1. unsupported 2-cation-layer HfO$_{2}$ (001) slab cleaved from the antipolar Pbca phase, hkl relative to a 10.0 Å × 5.2 Å × 5.0 Å cell, unpassivated: r2SCAN+rVV10 (remark: not checked against measurements; the film left that phase as it relaxed, and what it became depends on the search) effective co-ordination number of cation layer 1, counting inwards from each face and averaging the two 4.7
2. a free-standing (-111) film of 5 cation layers cut from monoclinic (P21/c) Hf0.5Zr0.5O2, Hf and Zr in alternate planes, with 4 HF taken up on each face per 44 Å² cell: r2SCAN+rVV10 (remark: not checked against measurements; sensitive to the arrangement of H) ECN of cation layer 1 from the higher-vacuum-level face 7.1, ECN of cation layer 2 from the higher-vacuum-level face 6.7, ECN of cation layer 3 from the higher-vacuum-level face 6.7, ECN of cation layer 4 from the higher-vacuum-level face 6.7, ECN of cation layer 5 from the higher-vacuum-level face 7.1